- Ga₉Hf₂Sc [P4/mmm]: rev-vdW-DF2 DOS within ~0.4 eV of EF 0.342 states/eV per atom
- K2SrThSe4 [P2/m], Ce substituting for Th, 1 in 4: HSE calculated widest gap in the density of states around EF 1.979 eV, calculated electronic gap between occupied and empty levels 1.979 eV
- NbTa₂Hf₃C₆ [P3m1], scandium on the tantalum site (Sc_Ta) (site 1 of 2), on 1 of 6 sublattice sites: r²SCAN DOS within ~0.4 eV of EF 0.238 states/eV per atom
- Sr3CaZn2, (110) film, about 8 Å thick: HSE DOS within ~0.2 eV of EF 0.803 states/eV per atom